Calculated properties

According to HSE12s, a 2D form of MnS6F2 in C2/m (2-layer-thick film) (remark: not the ground state) has an ionization energy of 6.37 eV.
At the LDA level, a sheet of InTe in R-3m (1 layer) shows an ionization energy of 5.30 eV.
At the r2SCAN level, a neutral Pt vacancy defect in PtSr2H4 in I4/mmm (supercell size: 35 atoms) shows a mean outward shift of the defect site's first shell of neighbours of -0.081 Å and a largest shift of a host atom of 0.081 Å.
According to AM05, a slab model of the (001) surface of Ni2Co (~10 Å thick, outermost Ni replaced by Pt) has a work function of 5.09 eV.